First-principles data

## ZrO2 (polar orthorhombic, No. 29) doped with Ba and Ta on 6.25% and 12.5% of the cation sites respectively, stress-free, one quasi-random Zr26Ta4Ba2O64 cell, single domain, axis 1 the long one and 3 along the polarization as counted from fluorite
r²SCAN+rVV10 results
remark: not checked against measurements
elastic stiffness C44: 83 GPa
elastic stiffness C55: 77 GPa
elastic stiffness C66: 104 GPa